binary-encounter-Bethe (BEB) theory on Hartree-Fock orbitals with an ωB97M-V threshold run on gaseous CH, name: methylidyne (remark: not checked against measurements) finished: electron-impact ionisation rate coefficient for Maxwellian electrons at kT = 2 eV = 6.3e-17 m³/s, electron-impact ionisation rate coefficient for Maxwellian electrons at kT = 3 eV = 5.5e-16 m³/s, electron-impact ionisation rate coefficient for Maxwellian electrons at kT = 5 eV = 3.7e-15 m³/s, electron-impact ionisation rate coefficient for Maxwellian electrons at kT = 10 eV = 1.8e-14 m³/s